Compound & Space group & Case & Theory & Remark & Substitution energy [eV] \\
\hline
NaH4O2I & P-1, triclinic & Se_I, 1 in 6 & PBEsol+D3 & - & 2.56 \\
La3RhAl3Sn2 & P31m, trigonal & Ge_Sn, 1 in 6 & rev-vdW-DF2 & doubtful: it includes the strain energy of another functional's geometry & -0.27 \\